First-principles data

SrPtGa<sub>2</sub>Ge (space group Imm2, orthorhombic) / DFT (r2SCAN) / imaginary dielectric function ε<sub>2</sub> (interband only) at 0.5 eV: 28 / imaginary dielectric function ε<sub>2</sub> (interband only) at 0.75 eV: 24 / imaginary dielectric function ε<sub>2</sub> (interband only) at 1 eV: 23 / imaginary dielectric function ε<sub>2</sub> (interband only) at 1.25 eV: 21 / imaginary dielectric function ε<sub>2</sub> (interband only) at 1.5 eV: 17 / imaginary dielectric function ε<sub>2</sub> (interband only) at 2 eV: 22
C<sub>14</sub>H<sub>9</sub>NOS (space group P2<sub>1</sub>, monoclinic) / r2SCAN+rVV10 / E<sub>form</sub>: 0.00 eV per atom
CaMg<sub>4</sub>Zn<sub>2</sub> (space group P4<sub>2</sub>/mnm, tetragonal) / DFT (r2SCAN) / imaginary dielectric function ε<sub>2</sub> (interband only) at 3 eV: 6.1 / imaginary dielectric function ε<sub>2</sub> (interband only) at 5 eV: 2.4
Rb<sub>2</sub>BeCl<sub>4</sub> (space group P2<sub>1</sub>/m, monoclinic) / r2SCAN+rVV10 / average partial charge on rubidium by Bader partitioning: 0.87 e / average partial charge on beryllium by Bader partitioning: 1.72 e / average partial charge on chlorine by Bader partitioning: -0.87 e